Cs₄CuRbSb₂ in R3̄m, no. 166 by DFT-PBEsol => energy of mixing from Cs5CuSb2 and Rb5CuSb2 in the R-3m structure 14.94 meV/atom, hole mass (harmonic mean over directions) 0.846 m_e